crystal	symmetry	system	method	remark	result
Si₂H₆ adsorbed on Cl-terminated Ge(100)-(2×1) with one Cl per dimer atom	-	coverage 0.78 per nm², reacted: split into SiH3Cl (with Cl from the surface, unbound) and SiH3 (on Ge), 1 Si-Si bond opened	rev-vdW-DF2//r2SCAN+rVV10	not checked against measurements; other products may be lower	reactive adsorption energy relative to the gas-phase molecule (negative = exothermic) -0.93 eV
the aqueous half-reaction [Cu(C4H13N3)(H2O)2]²⁺ + e⁻ ⇌ [Cu(C4H13N3)(H2O)]⁺ + H2O	-	ligand, in any protonation state: diethylenetriamine	ωB97M-V/SMD//B3LYP-D4 with 12 explicit outer waters	the method's mean absolute error on like measurements is 0.19 V	standard potential E° vs. SHE -0.41 V
Ta	Im-3m	free-standing 1.17 nm thick (110) film, 5 atomic layers, with 6.5 N atoms/nm² adsorbed in an ordered layer on the top face, 300 K, current along [1-1-1]	RPBE on rescaled r2SCAN geometries	not checked against measurements	ballistic conductance per width G/W at -0.2 eV relative to the Fermi level 15.9 G₀/nm; ballistic conductance per width G/W at -0.1 eV relative to the Fermi level 15.3 G₀/nm; ballistic conductance per width G/W at +0.1 eV relative to the Fermi level 14.6 G₀/nm; ballistic conductance per width G/W at +0.2 eV relative to the Fermi level 14.5 G₀/nm
bond scission of adsorbed CH₂CHCHCHCHCH that gives CH₂CHCHCCHCH* and H* on copper (111)	-	-	rev-vdW-DF2	not checked against measurements	reaction energy with each species adsorbed separately 0.50 eV
gas-phase silylation reaction Ta(N(CH₃)₂)5 + SiH₄ → Ta(N(CH₃)₂)4(SiH₃) + HN(CH₃)₂	-	-	ωB97X-D3(BJ)	-	r_Ta–Si (new bond in product 1) 2.64 Å; first-product Mayer bond order for the newly created Ta–Si bond 0.95; charge on Ta in the first product from Hirshfeld population analysis 0.61 e; length of the newly formed H–N bond in the second product 1.01 Å; Mayer bond index for the H-N bond formed in the second product 0.98
otherwise H-saturated Si(001)(2×1) containing SB steps without rebonding	-	reaction SiH2(g) → SiH2* (addition to dangling bonds; the Si atom bridges the two sites) at two neighbouring atoms of a step's edge (bare Si and bare Si), 4.73 nm² supercell	HSE06-D3(BJ)//r2SCAN+rVV10	r2SCAN+rVV10 missed its lab check on barriers; a barrierless path may exist; a spin crossing wasn't calculated	barrier for the reverse reaction 1.32 eV
gas-phase EI fragmentation pathway Cl₂O + e⁻ → ClO + Cl⁺ + 2e⁻	-	-	B2GP-PLYP-D3(BJ)//ωB97X-D3(BJ)	not checked against measurements	0 K thermochemical threshold energy 14.25 eV
first intermediate of Si-N bond cleavage by H₃PO₄ in the silicon nitride cluster model Si(NHSiH₃)₂(OH)-NHSiH₃ in water	-	3 further explicit waters, etchant at 1 mol/L, associative path; at this point: adduct	ωB97M-V/SMD//B3LYP-D4	-	Si-N WBO (bond to leaving group) 0.71; charge of the central Si in Knizia's intrinsic atomic orbital scheme 1.75 e; leaving-nitrogen IAO charge -1.16 e